Simulation summary

| Formula | System | Method | Shortest Ru(adsorbate)–Ru(surface) bond length [Å] | Shortest C-Ru distance (adsorbate C, surface Ru) [Å] | Maximum Ru–C bond distance in the adsorbate [Å] | Maximum C-C bond length within the adsorbate [Å] | d(C–H) in the adsorbate [Å] |
|---|---|---|---|---|---|---|---|
| Ru(CH2C(CH)CH2)(cymene) adsorbed on Ru(0001) | cymene: p-cymene | rev-vdW-DF2 | 2.62 | 2.07 | 2.31 | 1.54 | 1.15 |